Computed values

Formula; Space group; Case; Method; Remark; Result
perovskite RbMnF3; Pm-3m; neutral Mn vacancy, 30-atom cell; PBE; -; "mean outward shift of the defect site's first shell of neighbours 0.312 Å; largest shift of a host atom 0.349 Å"
C1 Ge2 Si3; I-4m2, No. 119; -; rev-vdW-DF2; doubtful; density of states within about 0.2 eV of the Fermi level 0.063 states/eV per atom
Mo1 Se4 Ta1; C2/m, No. 12; two-dimensional (2D) nanosheet, 1 layer thick; PBE+D3(BJ); -; cleavage energy 0.59 J/m²
(010)-oriented ordered Hf0.5Ti0.5Si2 surface; Amm2, No. 38; film thickness 3.6 Å; PBEsol; -; "mean distance to the nearest neighbour 2.493 Å; distance between the film's outermost nuclei 3.257 Å; shortest distance between two atoms 2.406 Å"